With r2SCAN, we obtain for the (11-20) surface of ScPbIO6 (space group P312) (10.7 Å film) an electron affinity χ of 4.75 eV.
Calculations on a sheet of MgSnAt4 (space group C2/m) (number of layers: 1) with r²SCAN+rVV10 yield an electron affinity χ of 3.35 eV.
With HSE06, we obtain for a (010)-oriented surface of ordered Mg0.2Cd0.6Hg0.2Te (space group Cm) (film thickness 4.6 Å) an electron affinity χ of 3.20 eV.
Calculations on the (11-20) surface of Ba2SeTe (space group R-3m) (9.5 Å film) with PBEsol yield an electron affinity χ of 2.36 eV.
Calculations on a (110)-oriented surface of RhNbO4 (space group I4_1md) (film thickness 11.9 Å) with r2SCAN yield an electron affinity χ of 5.86 eV.
With r2SCAN, we obtain for the (100) surface of PbFCl-type CeOCl (space group P4/nmm) (4.0 Å film) an electron affinity χ of 2.98 eV.
With SCAN, we obtain for a (100)-oriented surface of KHS (potassium hydrosulfide) (space group Cmcm) (film thickness 9.3 Å) an electron affinity χ of 1.04 eV.
With r²SCAN+D3(BJ)-ATM, we obtain for a (010)-oriented surface of ordered Hg0.4Zn0.6Se0.6Te0.4 (space group Cm) (film thickness 6.3 Å) an electron affinity χ of 3.96 eV.